Computed values

crystal & symmetry & functional & remark & calculated lowest direct bandgap [eV] \\
\hline
CaIn2Ir4Sn4 & I-42m & HSE06 hybrid DFT & doubtful: the gap is so narrow that the bands may be crossed or inverted & 0.454 \\